Q: What does r²SCAN on r²SCAN+rVV10 geometries give for Y_Hf–V_O complex at the 180° (010) domain wall in orthorhombic Pca2_1 HfO2 (with the tetragonal pattern reversed and the polar layers in register, which is locally Pbca, charge +1, defect at (0, 0, 0) and (0.25, -0.25, 0.25) of the non-polar parent's cell, 3-fold O site, one defect per 53 Å² of wall, wall moving with oxygen crossing the cation plane) (remark: not checked against measurements)?
A: The pristine-wall migration barrier for the same area of wall is 0.856 eV.